Compound; Space group; System; Method; Remark; Calculated band-gap energy [eV]; experiment
BiSnSbSe4; -; sheet; HSE06@PBE; -; 0.7; -
BaCaF4; R-3m; on the lattice of SrCaF4; PBEsol; -; 7.0; -
AlScN2; P4/mmm, tetragonal; +1.6% biaxial strain in (100), no Poisson relaxation; HSE06; -; 1.8; -
B2 PdMn; -; -; PW91; -; 0.0; PdMn (P4/mmm): band gap = 0 eV (metallic, no gap)
Ga4Te2SeS; P3m1, trigonal; ordered, space group P3m1, 25% unlike pairs; HSEsol; -; 1.0; -
SrTiO3; P63/mmc; -; HSE06; -; 3.3; SrTiO3 (cubic perovskite, Pm-3m): band gap = 3.25 eV
SnVTe4; P2/m, monoclinic; -; HSE06; -; 0.0; -
GeSb; P63/mmc; -; r²SCAN; -; 0.0; -
ZnCd3N; Pm-3m, cubic; -; SCAN; -; 0.0; -
C14 Mn2Ti; -; uniaxially strained by +3% along [1-100]; PBEsol; -; 0.0; -
SiGe; Pmm2, orthorhombic; -; r²SCAN; -; 0.6; Si0.5Ge0.5 (alloy, amorphous): optical gap = 1.45 eV (film, hydrogenated a-Si,Ge:H, about 50 at.% Ge, glow discharge, Tauc plot)
ZnGeO2; Cmc21, orthorhombic; 1.5 GPa; HSE06@PBE; doubtful: the step to a band edge, which was taken from another method's bands, may not hold here; 2.4; -